{"compound": "TlCdBr3 (001) surface", "space_group": "Pnma", "system": "22.8 Å film", "method": "hybrid DFT (HSE06)", "electron affinity [eV]": 3.1}
{"compound": "WCo4Al (10-10) surface", "space_group": "P-3m1", "system": "4.0 Å film", "method": "BLYP+SOC", "magnetic moment [μB/atom]": 0.9}